{"compound": "Si₃N₄ with an amorphous structure", "system": "reaction Si-N + H2S → Si-SH + H-N of one molecule with one Si-N bond, for cleavage of one 1.82 Å bond selected for a low transition-state energy, where the attacked Si has 4 N neighbors and the departing N has 3 Si neighbors, with angles of 90° and 134° to the bond at that N", "method": "transition-state theory on r²SCAN+rVV10", "remark": "not checked against measurements; a learned potential made the glass; other bonds change too; may be several orders of magnitude too high; the highest of 2 saddles; no tunnelling or back reaction", "log10 of the reaction rate per bond in s⁻¹ at 25 °C, in equilibrium with the gas at 1 bar": -52.7}
{"compound": "the reaction Rh(cyclo[C(CH2)CHCHCHCH])* → Rh* + cyclo[C(CH2)CHCHCHCH]* on Rh(211)", "method": "rev-vdW-DF2", "remark": "this method puts whole depositions too far uphill", "ΔE_rxn (species adsorbed separately) [eV]": 0.16}